DFT results

Ba$_2$SrSb$_2$ (space group Pnma, no. 62) | DFT-r2SCAN | density: 4.72 g/cm³ | energy above competing phases: 46 meV/atom | cohesive energy: 3.44 eV/atom
Cs$_2$Pt$_4$CdZn (space group Pmma, no. 51) | DFT-PBE | net moment: 0.0 μB/atom